DFT (r2SCAN) gives Ti5CN4 in I4/m a magnetization M of 0.00 Bohr magnetons per atom.
hybrid DFT (HSE06) gives monoclinic RbLa2Ti2TaO10 in P21/c a computed Eg^dir of 4.08 eV.
derived from HSE06, and from the study of a defect (r2SCAN+rVV10, against HSE06's band edges, with one trapped carrier's self-interaction removed) gives Be on Al's site in CsAlTe2 in C2/c an energy separation between the dopant's acceptor level and the closer band edge of 0.88 eV.
the study of doping limits (r2SCAN, against HSE06's band edges) gives hexagonal LuAu7Sc6O14 in P63/m an E_pin(p-type) − E_VBM of -1.25 eV and an E_CBM − E_pin for n-type doping of 2.04 eV.
DFT (r2SCAN) gives tetragonal ScZr4N5 in I4/m an adsorption energy E_ads of F at the r2SCAN level of -2.51 eV.
DFT (r2SCAN) gives Au2InGaAlSn in P-4m2 an incompressibility of 83 GPa.
DFT (r2SCAN) gives hexagonal Re6RuCN2 in P-6m2 a shear modulus μ of 223 GPa and a Young's modulus of elasticity of 567 GPa.
r2SCAN, with the LDA for the positron predicts that Ag7PdF4 in P2/m has a bulk positron lifetime of 134 ps.